Relaxed structures from a DFT study of C on B's site next to C on B's site in BN (P63/mmc); at the measured lattice

They can include metastable forms, forms that only their symmetry keeps from distorting, and reference structures, such as a clean host or a free molecule. Many lattices were held, and may come from another functional. Learned potentials proposed many of the starting structures, and made any amorphous part.

A supercell with the defect (82 B, 2 C and 84 N atoms, charge +1, net moment 1 μB), relaxed in HSE06:
168
Lattice="-8.764 6.5056 -6.661 -8.764 6.5056 6.661 8.764 6.5056 -6.661" pbc="T T T"
N -0.044 11.557 -11.648
C -1.225 12.285 -11.647
N -1.223 13.676 -11.644
N -2.506 10.113 -8.351
N -1.254 12.281 -8.35
N -2.505 14.45 -8.352
B -6.262 9.39 -8.324
B -3.759 9.389 -8.34
B -1.254 9.389 -8.34
B 1.251 9.389 -8.333
B 3.756 9.39 -8.321
N -5.009 10.113 -8.336
N -0.002 10.112 -8.343
N 2.503 10.112 -8.334
B -5.01 11.559 -8.337
B -2.506 11.559 -8.344
B -0.002 11.558 -8.338
N -6.261 12.281 -8.329
N -3.757 12.281 -8.347
B -6.261 13.727 -8.329
B -3.758 13.727 -8.343
B -1.254 13.728 -8.346
N -5.009 14.45 -8.336
B -5.009 15.896 -8.334
N -6.261 16.618 -8.321
N -6.269 5.091 -4.985
N -3.753 5.092 -4.996
N -1.239 5.092 -5.006
N 1.277 5.092 -5.007
N 3.796 5.09 -5
N 6.324 5.108 -4.991
B -7.495 5.811 -4.983
B -4.996 5.817 -4.989
B -2.491 5.815 -5.001
B 0.018 5.814 -5.007
B 2.529 5.814 -5.003
B 5.035 5.82 -4.994
N -7.506 7.234 -4.981
N -4.999 7.256 -4.988
N -2.492 7.261 -5.001
N 0.017 7.26 -5.007
N 2.525 7.258 -5.003
N 5.029 7.251 -4.992
B 6.28 7.947 -4.987
B -8.748 7.952 -4.981
B -6.243 7.976 -4.984
B -3.741 7.985 -4.995
B -1.237 7.984 -5.004
B 1.269 7.983 -5.006
B 3.771 7.982 -4.998
N -8.757 9.394 -4.984
N -6.252 9.417 -4.987
N -3.747 9.431 -4.996
N -1.238 9.431 -5.005
N 1.271 9.429 -5.006
N 3.779 9.424 -4.999
B -9.999 10.132 -4.987
B -7.503 10.134 -4.986
B -4.999 10.152 -4.992
B -2.491 10.155 -5.001
B 0.016 10.153 -5.006
B 2.523 10.152 -5.003
N -9.999 11.581 -4.99
N -7.504 11.584 -4.989
N -5.006 11.602 -4.995
N -2.495 11.601 -5.003
N 0.016 11.6 -5.007
B -8.751 12.305 -4.99
B -6.259 12.323 -4.992
B -3.749 12.323 -4.999
B -1.239 12.323 -5.005
N -8.752 13.759 -4.992
N -6.27 13.785 -4.992
N -3.755 13.771 -4.999
N -1.241 13.77 -5.006
B -9.985 14.484 -4.993
B -7.524 14.498 -4.991
B -5.007 14.491 -4.995
B -2.496 14.491 -5.003
N -5.025 15.939 -4.993
N -9.956 15.955 -4.992
N -7.565 15.981 -4.989
C -8.77 16.675 -4.99
B -6.267 16.667 -4.988
N -3.757 3.607 -1.654
N 1.251 3.607 -1.655
B -6.26 5.052 -1.671
B -3.757 5.053 -1.657
B -1.253 5.053 -1.652
B 1.251 5.053 -1.66
N -7.514 5.775 -1.687
N -5.009 5.775 -1.666
N -2.505 5.776 -1.652
N -0.001 5.776 -1.653
B -7.513 7.222 -1.679
B -5.009 7.221 -1.663
B -2.506 7.221 -1.652
B -0.001 7.221 -1.655
N -8.765 7.944 -1.69
N -6.261 7.944 -1.673
N -3.757 7.944 -1.653
N 1.251 7.945 -1.656
B -11.269 9.391 -1.685
B -8.765 9.391 -1.683
B -6.261 9.39 -1.668
B -3.758 9.389 -1.651
B 1.251 9.39 -1.658
N -12.521 10.113 -1.68
N -10.017 10.113 -1.687
N -7.513 10.113 -1.677
N -5.009 10.113 -1.655
B -15.025 11.558 -1.66
B -12.521 11.558 -1.677
B -10.018 11.558 -1.682
B -7.513 11.558 -1.673
B -5.01 11.558 -1.655
N -13.774 12.281 -1.667
N -11.27 12.281 -1.682
N -8.765 12.281 -1.68
N -6.261 12.281 -1.664
B -13.774 13.727 -1.669
B -11.27 13.726 -1.68
B -8.765 13.726 -1.676
B -6.261 13.727 -1.665
N -15.026 14.45 -1.658
N -12.522 14.45 -1.678
N -10.017 14.449 -1.684
N -7.513 14.45 -1.675
N -5.009 14.45 -1.657
B -2.505 2.885 -1.648
B -0.001 2.885 -1.649
N -1.253 3.607 -1.646
N -1.253 7.944 -1.646
B -1.254 9.389 -1.648
N -2.505 10.113 -1.637
N -0.002 10.113 -1.643
B -2.506 11.559 -1.645
B -0.002 11.558 -1.65
N -3.757 12.281 -1.644
N -1.253 12.281 -1.637
B -3.757 13.727 -1.649
B -1.253 13.728 -1.644
N -2.505 14.45 -1.641
N -2.474 2.886 1.672
B -3.73 3.63 1.666
N -6.237 5.093 1.656
N -3.728 5.082 1.664
B -7.493 5.816 1.654
B -4.982 5.81 1.659
B -2.48 5.809 1.667
N -7.49 7.263 1.653
N -4.976 7.263 1.658
N -2.473 7.267 1.665
B -8.748 7.985 1.653
B -6.235 7.983 1.655
B -3.726 7.984 1.662
N -11.266 9.432 1.658
N -8.747 9.431 1.652
N -6.228 9.431 1.656
N -3.706 9.441 1.663
B -12.52 10.152 1.664
B -10.005 10.152 1.655
B -7.49 10.151 1.654
B -4.978 10.153 1.66
B -2.466 10.158 1.667
N -7.514 5.775 5.02
B -7.513 7.222 5.01
N -8.765 7.944 5.021
